Si–Si bond cleavage in the silicon cluster model SiH(OH)2-SiH3 by HF2⁻ in the presence of NH4⁺ in aqueous solution, extra explicit H2O: 3, etchant: 1 mol/L, preassociated, mechanism: associative
functional: ωB97M-V/C-PCM//B3LYP-D4
remark: this method missed its lab check
reactant-complex free energy at 25 °C, referenced to the free reactants: 15.0 kJ mol⁻¹
first transition-state free energy referenced to the reactants at infinite separation (silicon–fluorine bond formation, 25 °C): 47.9 kJ mol⁻¹
ΔG(INT1, adduct) at 25 °C relative to separated reactants: 36.8 kJ mol⁻¹
G_rel of the second TS (Si–Si bond rupture, 25 °C, zero at the isolated reactants): 56.9 kJ mol⁻¹
Gibbs energy of the 2nd intermediate with respect to the infinitely separated reactants at 25 °C (bond ruptured, new group attached to the centre): 39.7 kJ mol⁻¹
free energy of the product complex with respect to the isolated reactants at 25 °C: -112.7 kJ mol⁻¹

the aqueous cleavage of the Si-H bond of Si(OH)-H on an edge of a ten-atom cage cut from silicon and capped with H, as on a (100) face (a cluster model of silicon) by HF with H3O⁺, 3 further explicit waters, etchant at 1 mol/L, its parts already together, associative path
functional: r²SCAN-D4/SMD//B3LYP-D4
remark: this method missed its lab check
reactant-complex free energy at 25 °C, referenced to the free reactants: 19.6 kJ mol⁻¹
ΔG‡(TS1) vs. separated reactants (Si–F formation + H transfer, 25 °C): 48.2 kJ mol⁻¹
G(adduct intermediate) − G(separated reactants) at 25 °C: 51.7 kJ mol⁻¹
G(TS2) − G(separated reactants) for Si–H cleavage with 2 H transfers at 25 °C: 61.9 kJ mol⁻¹
free energy of the product complex with respect to the isolated reactants at 25 °C: -69.3 kJ mol⁻¹

the aqueous cleavage of the Ge-O bond of GeH(SiH3)2-OH (a cluster model of SiGe) by H2O2 (keeping its O-O bond), 3 further explicit waters, etchant at 1 mol/L, direct path with no adduct
functional: ωB97M-V/C-PCM//B3LYP-D4
remark: this method missed its lab check
reactant-complex free energy at 25 °C, referenced to the free reactants: 22.2 kJ mol⁻¹
Gibbs free energy of the transition state (Ge–O formation, Ge–O cleavage and 4 H transfers) relative to the separated reactants at 25 °C: 93.6 kJ mol⁻¹
free energy of the product complex with respect to the isolated reactants at 25 °C: 19.2 kJ mol⁻¹

aqueous H3PO4 attack breaking the Si-O bond of Si(CH2CH2CF3)(OH)2-OSiH3 (cluster model of a low-k dielectric film or a silane monolayer), explicit solvation by 3 further H2O, 1 mol dm⁻³ etchant, by an associative mechanism
functional: r²SCAN-D4/SMD//B3LYP-D4
remark: this method missed its lab check
reactant-complex free energy at 25 °C, referenced to the free reactants: 8.6 kJ mol⁻¹
ΔG(separated reactants → TS1) for Si-O formation with 2 H transfers at 25 °C: 72.3 kJ mol⁻¹
G(adduct intermediate) − G(separated reactants) at 25 °C: 67.2 kJ mol⁻¹
free energy of the product complex with respect to the isolated reactants at 25 °C: 18.1 kJ mol⁻¹

the aqueous cleavage of the Si-N bond of SiF3-NHSi(CH3)3 (a cluster model of SiCN) by acid hydrolysis with H3O⁺, 3 further explicit waters, etchant at 1 mol/L, associative path
functional: ωB97M-V/SMD//B3LYP-D4
remark: this method missed its lab check; probably too high, as the hydronium must stay beside the bond
reactant-complex free energy at 25 °C, referenced to the free reactants: 35.9 kJ mol⁻¹
ΔG(INT1, adduct) at 25 °C relative to separated reactants: 52.5 kJ mol⁻¹
ΔG of the second intermediate vs. separated reactants (adduct, 25 °C): 6.7 kJ mol⁻¹
G(TS3, H transfer) − G(isolated reactants) at 25 °C: 13.3 kJ mol⁻¹
ΔG(separated reactants → adduct IM3) at 25 °C: -4.5 kJ mol⁻¹
relative Gibbs free energy of transition state 4 at 25 °C (Si–N bond cleavage and H transfer, separated reactants = 0): 37.3 kJ mol⁻¹

Si-O bond breaking by H3PO4(aq) in SiO2 modeled as a Si(OH)2F-OSiH3 cluster, explicit solvation by 2 further H2O, 1 mol dm⁻³ etchant, by an associative mechanism
functional: PBE0-D3(BJ)/SMD//B3LYP-D4
remark: this method missed its lab check
reactant-complex free energy at 25 °C, referenced to the free reactants: 5.5 kJ mol⁻¹
first transition-state free energy referenced to the reactants at infinite separation (silicon–oxygen bond formation, 25 °C): 32.0 kJ mol⁻¹
ΔG(INT1, adduct) at 25 °C relative to separated reactants: 15.0 kJ mol⁻¹
relative Gibbs energy of TS2 (hydrogen transfer, 25 °C, separated reactants as zero): 50.2 kJ mol⁻¹
ΔG of the second intermediate vs. separated reactants (adduct, 25 °C): 51.9 kJ mol⁻¹
free energy of the product complex with respect to the isolated reactants at 25 °C: 23.4 kJ mol⁻¹

aqueous-phase reaction of F⁻/NH4⁺ with the low-k OSG model cluster Si(CH3)2(OH)–OSi(OH)3 that breaks the Si–O bond, extra explicit H2O: 3, etchant: 1 mol/L, preassociated, mechanism: associative
functional: LC-ωPBE-D3(BJ)/SMD//B3LYP-D4
remark: this method missed its lab check
reactant-complex free energy at 25 °C, referenced to the free reactants: 7.4 kJ mol⁻¹
first transition-state free energy referenced to the reactants at infinite separation (silicon–fluorine bond formation, 25 °C): 76.7 kJ mol⁻¹
G(adduct intermediate) − G(separated reactants) at 25 °C: 55.6 kJ mol⁻¹
Gibbs free energy of TS2 (Si–O bond cleavage with H transfer) relative to the separated reactants at 25 °C: 75.2 kJ mol⁻¹
free energy of the product complex with respect to the isolated reactants at 25 °C: 37.3 kJ mol⁻¹

water-induced Si–O bond scission in aqueous SiF3-OSi(OH)3 (a molecular model of SiO2), no added explicit waters, c(etchant) = 1 mol dm⁻³, via an associative pathway
functional: ωB97M-V/SMD//B3LYP-D4
remark: this method missed its lab check
reactant-complex free energy at 25 °C, referenced to the free reactants: 5.1 kJ mol⁻¹
first transition-state free energy referenced to the reactants at infinite separation (silicon–oxygen bond formation, 25 °C): 22.1 kJ mol⁻¹
ΔG(INT1, adduct) at 25 °C relative to separated reactants: 18.6 kJ mol⁻¹
relative Gibbs energy of TS2 (hydrogen transfer, 25 °C, separated reactants as zero): 115.4 kJ mol⁻¹
ΔG of the second intermediate vs. separated reactants (adduct, 25 °C): 38.3 kJ mol⁻¹
G(TS3, Si-O breaking) − ΣG(isolated reactants) at 25 °C: 39.2 kJ mol⁻¹

the aqueous cleavage of the Si-F bond of Si(OH)3-F by OH⁻, 4 further explicit waters, etchant at 1 mol/L, associative path
functional: PBE0-D3(BJ)/SMD//B3LYP-D4
remark: this method missed its lab check
reactant-complex free energy at 25 °C, referenced to the free reactants: -25.8 kJ mol⁻¹
ΔG(separated reactants → TS1) for Si-O formation with 2 H transfers at 25 °C: 21.4 kJ mol⁻¹
G(adduct intermediate) − G(separated reactants) at 25 °C: -14.9 kJ mol⁻¹
G_rel(TS2) at 25 °C (Si–F bond rupture, isolated reactants = 0): 1.1 kJ mol⁻¹
free energy of the product complex with respect to the isolated reactants at 25 °C: -41.7 kJ mol⁻¹

In(OH)2(H2O)-PH2 + H2O2 reaction in water (In–P bond oxidation, cluster model of InP), stepwise oxidation mechanism, +1 explicit H2O, 1 M etchant
functional: ωB97M-V/SMD//B3LYP-D4
remark: this method missed its lab check; includes the metal's uptake of water; the metal may hold too few waters
reactant-complex free energy at 25 °C, referenced to the free reactants: -0.2 kJ mol⁻¹
G_rel(INT1), separated-reactant reference, intact bond and no new group other than water on the metal after the oxidant splits, 25 °C: -307.3 kJ mol⁻¹
ΔG(separated reactants → transition state 2) for forming the In–O bond at 25 °C: -301.0 kJ mol⁻¹
Gibbs energy of the second intermediate relative to the separated reactants (with the bond whole and a new group other than water on the metal after the oxidant has split, 25 °C): -310.5 kJ/mol
Gibbs energy of the third intermediate relative to the separated reactants (with the bond whole and a new group other than water on the metal after the oxidant has split, 25 °C): -289.8 kJ/mol
ΔG‡ of TS4 (In–P bond scission) measured from the separated reactants at 25 °C: -279.3 kJ mol⁻¹

wet-etch step in which aqueous OH⁻ breaks the Ge-H bond of SiGe (modeled as the cluster Ge(GeH3)(SiH3)2-H), 3 additional explicit water molecules, 1 M etchant, direct pathway without adduct formation
functional: PBE0-D3(BJ)/SMD//B3LYP-D4
remark: this method missed its lab check
reactant-complex free energy at 25 °C, referenced to the free reactants: 32.1 kJ mol⁻¹
activation free energy ΔG‡ for Ge–H scission with Ge–O bond formation and H transfer at 25 °C (referenced to infinitely separated reactants): 129.1 kJ mol⁻¹
free energy of the product complex with respect to the isolated reactants at 25 °C: 31.3 kJ mol⁻¹

the aqueous cleavage of the Si-O bond of Si(CH3)(OH)2-OSiH3 (a cluster model of a low-k organosilicate) by OH⁻, 6 further explicit waters, etchant at 1 mol/L, associative path
functional: ωB97M-V/SMD//B3LYP-D4
remark: this method missed its lab check
reactant-complex free energy at 25 °C, referenced to the free reactants: -17.4 kJ mol⁻¹
first transition-state free energy referenced to the reactants at infinite separation (silicon–oxygen bond formation, 25 °C): 43.6 kJ mol⁻¹
G(adduct intermediate) − G(separated reactants) at 25 °C: 22.9 kJ mol⁻¹
G_rel(TS2) at 25 °C (Si–O bond rupture, isolated reactants = 0): 35.2 kJ mol⁻¹
free energy of the product complex with respect to the isolated reactants at 25 °C: -13.4 kJ mol⁻¹

aqueous Hf-O scission with F⁻ as the etching species (Hf(OH)3-OHf(OH)3 cluster for HfO2), 1 M etchant, 3 more waters treated explicitly, bond from the metal to the incoming group forms first
functional: PBE0-D3(BJ)/SMD//B3LYP-D4
remark: this method missed its lab check; includes the metal's uptake of water; the metal may hold too few waters; forms with a further bridge, which can be much lower, were left out
reactant-complex free energy at 25 °C, referenced to the free reactants: -44.7 kJ mol⁻¹
first transition-state free energy referenced to the reactants at infinite separation (hafnium–fluorine bond formation, 25 °C): -35.4 kJ mol⁻¹
ΔG(INT) relative to isolated reactants (bond unbroken, new metal-bound group other than H₂O, T = 25 °C): -103.2 kJ mol⁻¹
G_rel(TS2) at 25 °C (Hf–O bond rupture, isolated reactants = 0): -50.3 kJ mol⁻¹
free energy of the product complex with respect to the isolated reactants at 25 °C: -59.6 kJ mol⁻¹

aqueous reaction of OH⁻ and N(CH3)4⁺ with Si(OH)2F-NHSiH3 (a model cluster for Si3N4) that breaks the Si–N bond, extra explicit H2O: 3, etchant: 1 mol/L, preassociated, mechanism: associative
functional: PBE0-D3(BJ)/SMD//B3LYP-D4
remark: this method missed its lab check
reactant-complex free energy at 25 °C, referenced to the free reactants: -38.0 kJ mol⁻¹
ΔG(separated reactants → TS1) for Si-O formation with 2 H transfers at 25 °C: 27.1 kJ mol⁻¹
ΔG(INT1, adduct) at 25 °C relative to separated reactants: -21.0 kJ mol⁻¹
relative Gibbs energy of TS2 (hydrogen transfer, 25 °C, separated reactants as zero): 10.8 kJ mol⁻¹
ΔG of the second intermediate vs. separated reactants (adduct, 25 °C): 6.5 kJ mol⁻¹
ΔG(separated reactants → adduct IM3) at 25 °C: -1.8 kJ mol⁻¹

H3PO4-promoted Si–O hydrolysis in water of Si(CH3)3-OH (a cluster model of low-k organosilicate glass), explicit solvation by 3 further H2O, 1 mol dm⁻³ etchant, by an associative mechanism
functional: ωB97M-V/C-PCM//B3LYP-D4
remark: this method missed its lab check
reactant-complex free energy at 25 °C, referenced to the free reactants: 29.1 kJ mol⁻¹
ΔG‡(TS1) vs. separated reactants (Si–O formation + H transfer, 25 °C): 82.9 kJ mol⁻¹
G(adduct intermediate) − G(separated reactants) at 25 °C: 85.0 kJ mol⁻¹
free energy of the product complex with respect to the isolated reactants at 25 °C: 12.8 kJ mol⁻¹

the aqueous cleavage of the Si-Br bond of Si(SiH3)3-Br (a cluster model of silicon after a halogen's etch) by acid hydrolysis with H3O⁺, 6 further explicit waters, etchant at 1 mol/L, associative path
functional: PBE0-D3(BJ)/SMD//B3LYP-D4
remark: this method missed its lab check; probably too high, as the hydronium must stay beside the bond
reactant-complex free energy at 25 °C, referenced to the free reactants: 37.1 kJ mol⁻¹
ΔG(separated reactants → TS1) for Si-O formation with 2 H transfers at 25 °C: 36.0 kJ mol⁻¹
G(adduct intermediate) − G(separated reactants) at 25 °C: 32.3 kJ mol⁻¹
Gibbs free energy of TS2 (Si–Br bond cleavage with H transfer) relative to the separated reactants at 25 °C: 39.9 kJ mol⁻¹
free energy of the product complex with respect to the isolated reactants at 25 °C: 17.6 kJ mol⁻¹